crystal	symmetry	system	functional	remark	result
triniobium tin	#221	(111) biaxial strain, ε_∥ = -1.5%, ε_⊥ = 0	r²SCAN	-	⟨d_NN⟩ 2.933 Å; d_min(Nb–first shell) 2.933 Å; longest Nb bond length in the first coordination shell 2.963 Å
NbNiSi	#216	same cell size and shape as MoNiSi	LDA	-	⟨d_NN⟩ 2.383 Å; average Nb-site bond length (4 nearest neighbors) 2.383 Å
PtSi5C5Sn	#156	+2.4% [1-100] uniaxial strain, lateral dimensions fixed	PBEsol	-	⟨d_NN⟩ 1.940 Å; d_min(C–first shell) 1.848 Å; longest C bond length in the first coordination shell 2.180 Å
ordered W0.5Mo0.5O3	-	nanosheet, strained +1.6% along both in-plane axes	PBE	-	⟨d_NN⟩ 1.789 Å; height difference Δz between the highest and lowest atoms 6.318 Å; d_min(W–first shell) 1.706 Å; longest W bond length in the first coordination shell 2.111 Å
ordered AlP0.5As0.5	#8	same cell size and shape as Ga2PAs	PBE	-	⟨d_NN⟩ 2.412 Å; average Al-site bond length (4 nearest neighbors) 2.436 Å
BiSbS3	-	nanosheet	PBE	-	⟨d_NN⟩ 2.755 Å; height difference Δz between the highest and lowest atoms 6.581 Å; a-axis length 3.985 Å; S-site bond distance averaged over the first neighbor shell 2.833 Å
IrCoAl2	P4/mmm	+2.4% uniaxial strain along [100], other dimensions held	PBEsol	-	⟨d_NN⟩ 2.520 Å; d_min(Al–first shell) 2.496 Å; longest Al bond length in the first coordination shell 3.066 Å
1T-palladium ditelluride	-	+2.25% shear deformation between [1-100] and [0001]	PBEsol	-	⟨d_NN⟩ 2.688 Å; d_min(Te–first shell) 2.688 Å; longest Te bond length in the first coordination shell 2.702 Å
CuAl	#156	same cell size and shape as AgAl	PBE	-	⟨d_NN⟩ 2.727 Å; average Cu-site bond length (12 nearest neighbors) 2.853 Å
SnTiS2Se2	#10	same cell size and shape as SnHfS2Se2	PBE+D3(BJ)	-	⟨d_NN⟩ 2.528 Å; average Ti-site bond length (6 nearest neighbors) 2.553 Å
SnSiGe2	R-3m	+2.25% biaxial strain in the (0001) plane, other dimensions held	PBE	-	⟨d_NN⟩ 2.548 Å; d_min(Ge–first shell) 2.460 Å; longest Ge bond length in the first coordination shell 2.698 Å
cesium niobate	#38	-	r²SCAN	doubtful	⟨d_NN⟩ 2.074 Å